First-principles data

[DFT (r2SCAN)] LiBC (P-6m2): formation energy = -0.45 eV/atom
[hybrid DFT (HSE06)] MgY2SiO6 (I4/m) (remark: doubtful: it includes the strain energy of another functional's geometry): formation energy = -3.30 eV/atom